Si(111) with a monolayer of H (one on each outermost Si atom), etch step (*Si)2Si(OH)2 + H2O(g) → (*Si)Si(OH)3 + *SiH (H2O breaking the Si-Si back bond; once the site has reacted with 1 H2O), lateral cell size: 1.15 nm² | r²SCAN+rVV10 | Si-O distance at the transition state (a bond that the reaction forms): 1.81 Å | Si-H distance at the transition state (a bond that the reaction forms): 2.12 Å | scissile O–H bond length in the transition structure: 1.03 Å | TS bond distance of the Si–Si bond cleaved in the reaction: 3.21 Å
Ga-adatom-stabilized clean GaN(000-1)-(2×2) surface, reaction NH3(g) → NH2* + H* (dissociative adsorption; NH2 goes to the Ga adatom and H to the N rest atom) at an adatom and the nearest rest atom (bare Ga and bare N), 1.05 nm² simulation cell | rev-vdW-DF2//r²SCAN+rVV10 (remark: r2SCAN+rVV10 missed its lab check on barriers) | forward reaction barrier from the adsorbed state: 0.13 eV | relative energy of the transition state (zero = separated reactants): -1.13 eV | reverse barrier: 1.45 eV
dissociation of adsorbed Ni(NO) into Ni* and NO* on Ni/Si-terminated NiSi(111) | harmonic transition-state theory on RPBE//rev-vdW-DF2 (remark: the surface itself rearranges) | log10 of the forward rate coefficient in s⁻¹ at 200 °C: 0.7 | log10 of the forward rate coefficient in s⁻¹ at 300 °C: 2.5 | log10 of the forward rate coefficient in s⁻¹ at 400 °C: 3.8 | 300 °C reverse rate constant per site at unit coverages, log10(k/s⁻¹): 2.4
β-Si3N4(0001) functionalized with 6.0 NH2 and 6.0 NH per square nanometer, reaction N-H* + SiH2I2 → N-SiHI2* + H2 (first ligand exchange), computational cell spanning 1.50 nm^2 | transition-state theory on HSE06-D3(BJ)//r²SCAN+rVV10 with a ωB97M-V cluster correction (remark: r2SCAN+rVV10 missed its lab check on barriers) | log_10 r for barrier crossing from the gas phase (r in s⁻¹ per unoccupied site, p = 1 Torr, T = 100 °C): -10.7 | log_10 r for barrier crossing from the gas phase (r in s⁻¹ per unoccupied site, p = 1 Torr, T = 200 °C): -8.5 | log_10 r for barrier crossing from the gas phase (r in s⁻¹ per unoccupied site, p = 1 Torr, T = 300 °C): -7.0 | log_10 r for barrier crossing from the gas phase (r in s⁻¹ per unoccupied site, p = 1 Torr, T = 400 °C): -5.9 | log10 of the rate constant (s⁻¹) for reaction from the adsorbed state at 100 °C: -7.1 | log10 of the rate constant (s⁻¹) for reaction from the adsorbed state at 200 °C: -2.9
amorphous In-Ga-Zn oxide (In:Ga:Zn = 1:3:6), O atom (bonded to 2 In and 2 Zn; 2.76 Å from the defect) at an O vacancy holding one H (charge -1; as H on metal; the missing O was bonded to 1 In and 2 Zn; nearest metals Zn at 1.8 Å, In at 2.1 Å, Zn at 2.8 Å, Zn at 2.8 Å and Zn at 3.0 Å) | r2SCAN meta-GGA (remark: such values missed their lab check; a learned potential made the glass; it may ionize in a larger cell; metals trap two of the electrons, and in HSE06 such forms are almost never as stable as charge +1) | ¹⁷O quadrupole coupling constant (C_Q): -2.11 MHz | quadrupole asymmetry parameter η: 0.75
Ru (P63/mmc), Ge on Ru's site at the top of the slip by 1/3[-12-10] on (10-10) | r2SCAN meta-GGA (remark: not checked against measurements) | E_seg at the site nearest the fault plane, negative for binding: -0.449 eV | minimum segregation energy among sites near the fault, negative if attractive: -0.730 eV
hydrogen–palladium neutral-atom pair in isolation, lowest-lying state found, classical elastic scattering, repulsive part of the interaction, vs. relative kinetic energy | scalar-relativistic ωB97M-V (remark: not checked against measurements) | diffusion cross section at 100 eV: 1.02 Å² | diffusion cross section at 300 eV: 0.510 Å² | diffusion cross section at 1000 eV: 0.185 Å² | diffusion cross section at 3000 eV: 0.0588 Å²
individual Mn atom on a free-standing 1H-WSe2 membrane with a hole of one W atom and the six Se atoms bonded to it | r²SCAN+rVV10 (remark: this method missed its lab check; the empty opening is metastable) | depth of the deepest binding site below the free-atom energy (positive if bound): 5.20 eV | most favorable site energy measured from bulk manganese: -1.74 eV | energy change from an adatom on the pristine sheet to the most stable site: -4.69 eV
breaking of the silicon-silicon bond in Si(OH)3-SiH3 (a molecular model of silicon) by HF under aqueous conditions, plus 3 explicit H2O, etchant conc. 1 M, proceeding associatively | ωB97M-V/SMD//B3LYP-D4 (remark: this method missed its lab check; the change with temperature is unreliable) | largest free energy barrier at 80 °C measured from the reactants or any preceding minimum: 81.4 kJ/mol | per-bond log10 TST rate (rate in s⁻¹) for 1 M etchant at T = 80 °C: 0.8
low-density a-InGaZnO4 model with ρ = 5.53 g·cm⁻³, H atom (of a hydroxyl; nearest O at 0.972 and 2.63 Å; its O has Zn at 2.02 Å (which has 4 O), Zn at 2.06 Å (4 O), Zn at 2.10 Å (4 O)) at interstitial H (charge -1; as a hydroxyl; nearest metals Zn at 2.4 Å, Zn at 2.5 Å, Zn at 2.6 Å, In at 3.3 Å and Ga at 3.4 Å) | HSE06 on r²SCAN geometries (remark: such values missed their lab check, which had only other elements; a learned potential made the glass; it may ionize in a larger cell; metals trap two of the electrons, and in HSE06 such forms are almost never as stable as charge +1; includes a lasting rearrangement of the glass) | C_Q (e²qQ/h) of ²H: 0.284 MHz | quadrupole asymmetry parameter η: 0.02
Ti(HCl)CpNCl adsorbed on N/Ti-terminated TiN(100) | r²SCAN+rVV10//rev-vdW-DF2 (remark: the same calculation in rev-vdW-DF2 missed its lab check; some starts fell apart, so it may be short-lived) | E_f [Ti(s)/CH4(g)/HCl(g)/NH3(g)/H2(g) references]: 2.86 eV
ZrO2 (P42/nmc), Y on Zr's site | DD-RSH-CAM (remark: this charge state isn't settled) | minimum Y–O interatomic distance in charge state +1: 2.16 Å | Y off-site displacement, q = +1: 0.08 Å | minimum Y–O interatomic distance in charge state -1: 2.22 Å | Y off-site displacement, q = -1: 0.00 Å
isolated slab with 8 metal-atom layers built from bulk ferroelectric Pca21 Hf0.5Zr0.5O2 in the (101) orientation, [001] polar axis, Hf and Zr on alternating atomic planes, adsorption of 2 H2O per face plus transfer of 1 H⁺ from the positive to the negative face in each 37 Å² cell | PBEsol on r²SCAN+rVV10 geometries (remark: not checked against measurements) | surface energy σ (mean of both faces, relative to the crystal and free H2O at 0 K): 0.19 J/m² | energy with respect to the bulk monoclinic (P21/c) phase and isolated H2O at 0 K: 111.0 meV per cation | bulk energy of the parent phase with respect to monoclinic P21/c bulk: 55.2 meV per cation | energy change per cell on H2O uptake, relative to the bare film (negative if favourable): -7.523 eV
reaction Co(tmeda)Cl2* + SiI3* → Co(tmeda)Cl* + SiClI3* on Co/Si-terminated CoSi(100), tmeda: tetramethylethylenediamine | r²SCAN+rVV10//rev-vdW-DF2 (remark: the same calculation in rev-vdW-DF2 missed its lab check; the energy of spin polarization is rev-vdW-DF2's; close to its periodic image, so may depend on the cell's size; may be too high, as its change with spin is borrowed; the barrier may be too low, as DFT didn't follow the whole path; the barrier may be far too high, as the path may not begin at the reactant's lowest pose; the slab's lower magnetic state isn't used) | E_act vs. separately adsorbed reactants: 2.11 eV
gas-phase reaction Ru(EtCp)2 + Si(NH2)4 → Ru(NHSi(NH2)3)(EtCp) + EtCpH, second reactant: a molecular model of an amino group; surface modeled: silicon nitride; EtCpH: 1-ethylcyclopentadiene | r²SCAN-D4//ωB97X-D3(BJ) (remark: not checked against measurements; the saddle lies below the separated products; another of the model's groups binds in the highest saddle, which may lie too low) | enthalpy barrier at 298 K with respect to the free reactants on the singlet potential energy surface: 166.9 kJ/mol
3-layer-thick WSe2 film with an AbA–CaC–AcA stacking pattern, site order: bottom to top, uppercase = anion | rev-vdW-DF2 with spin-orbit coupling (remark: not checked against measurements) | average electrostatic potential at the atoms of layer 2 relative to those of layer 1 (layers numbered from the bottom): 60.2 mV | average electrostatic potential at the atoms of layer 3 relative to those of layer 2 (layers numbered from the bottom): -8.8 mV